DFT results

Calculations on a (001) slab of monoclinic CdSnGe2O6 in C2/c (10.5 Å thick film) with DFT (r2SCAN) (remark: doubtful: it includes the strain energy of another functional's geometry) yield a surface energy of 0.56 J m⁻².
Calculations on neutral antisite Ga on the In sublattice (Ga_In) in tetragonal In2Ga3As3Sb2 in I-4m2 (supercell size: 30 atoms) with DFT (r2SCAN) yield an average displacement of first-nearest-neighbor atoms away from the defect site of -0.142 Å and a largest displacement of a host atom of 0.148 Å.
With DFT (PBEsol), we obtain for a (010) slab of monoclinic Cd3S2Se in Cc (10.9 Å thick film) a surface energy of 0.35 J m⁻².
With SOGGA, we obtain for Cu on the Co site (Cu_Co) in cubic CoAlSi in F-43m (1 of 8 replaced) a ΔE_sub of 0.56 eV.
In the lab, undoped TiS3 (P21/m) shows a band gap of 1.3 eV. With PBE0-1/3, we obtain for Bi on the S site (Bi_S) (site 2 of 3) in monoclinic TiS3 in P21/m (1 of 24 replaced) a calculated widest gap in the density of states around EF of 1.467 eV, a calculated occupied-unoccupied gap of 1.467 eV, a cell spin magnetic moment of 1 μ_B and a max. atomic spin moment ms of 0.442 μ_B.
Calculations on a neutral vacancy on the O sublattice (V_O) (site 2 of 3) in monoclinic NaSr2RuO6 in P21/c (40-atom supercell, referenced to the pure elements) with SevenNet-0 (machine-learned potential) yield an E_f of 0.16 eV.
With DFT (r2SCAN), we obtain for hexagonal BaTaSe3 in P63/mmc a unit-cell edge length a of 7.239 Å and a unit-cell edge length c of 5.881 Å.
With hybrid DFT (HSE06), we obtain for a neutral vacancy on the Si sublattice (V_Si) (8-fold site) in monoclinic TiCo6Si5 in P2/m (supercell size: 48 atoms) a D(E) averaged from about 0.4 eV below to about 0.4 eV above EF of 0.214 states/eV per atom, an electron spin polarization in an energy window around EF of 42.14 % and a max. atomic spin moment ms of 1.189 μ_B.
Calculations on a neutral Pb vacancy (next to 2 S and 4 Se) in Pb3SnS2Se2 in Cmmm (32-atom cell, from the pure elements) with DFT (r2SCAN) yield an E_f of 1.30 eV.
With hybrid DFT (HSE06), we obtain for cubic BeZn3S4 in P-43m a calculated widest gap in the density of states around EF of 4.021 eV and a calculated occupied-unoccupied gap of 4.021 eV.
Calculations on CdHg5Se6 in P31m with DFT (PBEsol) yield a calculated VBM–CBM gap of 0.00 eV.
Calculations on neutral antisite Nb on the Ta sublattice (Nb_Ta) (site 2 of 2) in monoclinic TaNb2P3 in Cm (48-atom supercell, referenced to the pure elements) with r2SCAN+D3(BJ) yield an E_f of -0.16 eV.
With HSEsol, we obtain for a (100) slab of orthorhombic Ca2MgPt2 in Immm (6.4 Å thick film) (remark: doubtful: it includes the strain energy of another functional's geometry) a surface energy of 1.13 J m⁻².
Calculations on a (101) slab of tetragonal Mg5Pt3 in I4/mcm (4.7 Å thick film) with HISS (remark: doubtful) yield a D(E) averaged from about 0.2 eV below to about 0.2 eV above EF of 0.323 states/eV per atom.
With hybrid DFT (HSE06), we obtain for orthorhombic Sr2MgSb2 in Cmc21 a unit-cell edge length a of 4.769 Å, a cell parameter along the b axis of 17.85 Å, a unit-cell edge length c of 8.035 Å, a mass density of 4.302 g/cc, a mean nearest-neighbor separation of 3.050 Å and a shortest nearest-neighbor distance of 2.837 Å.
Calculations on a (101) slab of tetragonal Sc2Cu2Bi in P4/mbm (10.0 Å thick film) with DFT (r2SCAN) yield a D(E) averaged from about 0.2 eV below to about 0.2 eV above EF of 0.571 states/eV per atom.
With DFT (r2SCAN), we obtain for Nb2CoIr5 in I4/mmm a calculated VBM–CBM gap of 0.00 eV.
Calculations on a neutral Ag-on-Sr antisite in SrYAgSe3 in P21/m (24-atom cell, from the pure elements) with DFT (PBEsol) yield an E_f of 4.95 eV.
Calculations on neutral interstitial O (O_i) in tetragonal Ir8Pt in I4/mmm (supercell size: 27 atoms) with DFT (PBEsol) yield a D(E) averaged from about 0.4 eV below to about 0.4 eV above EF of 0.979 states/eV per atom.
With DFT (PBEsol), we obtain for Ag2ZnIn in I4/mmm (remark: without LO-TO splitting) a highest optical phonon frequency at Γ of 157 cm^-1.
Calculations on tetragonal NpAsTe in P4/nmm with DFT (PBEsol) yield a D(E) averaged from about 0.4 eV below to about 0.4 eV above EF of 2.227 states/eV per atom, an electron spin polarization in an energy window around EF of 90.25 % and a max. atomic spin moment ms of 3.402 μ_B.
With vdW-DF, we obtain for a (110) slab of tetragonal Fe5Co3PdNi in P4mm (7.6 Å thick film) (remark: doubtful) an electron spin polarization in an energy window around EF of -58.75 %.
With r2SCAN+rVV10, we obtain for the (100) surface of LiFeO3 in Pnna (7.1 Å film) (remark: not the ground state) a total magnetic moment per atom of 0.60 Bohr magnetons per atom.
Calculations on a neutral vacancy on the Zn sublattice (V_Zn) (next to 4 Sc, 3 Zn and 4 Zr) in rhombohedral Sc2Zr3Zn2 in R3m (28-atom supercell, referenced to the pure elements) with DFT (r2SCAN) yield an E_f of 1.90 eV.